Calculated properties

CsAgF₂ in R3̄m by DFT (LDA) -> electron effective mass m* 0.42 m₀
W₄SSe₇ in P3m1, -1.2% biaxial strain in the (0001) plane by PBE+D3(BJ) -> electron effective mass m* 0.46 m₀